Calculated properties

| crystal | system | method | remark | energy of the initial state relative to the neutral dangling bond alone and H2 in the gas [eV] | energy of the final state relative to the neutral dangling bond alone and H2 in the gas [eV] | reaction energy from separated reactants to separated products [eV] |
|---|---|---|---|---|---|---|
| carbon dangling bond back-bonded to three silicon atoms near the interface of SiO2 on the polar basal faces of 4H-SiC (model #2) | 0.8 Å into the 4H-SiC from interface 2, the C face, (000-1), of 4H-SiC against SiO2, total charge 0, reaction: C• + H2 → C-H + H | RPBE | one path at one site in one model; the same calculation in HSE06 missed its lab check | 1.35 | 1.19 | 0.45 |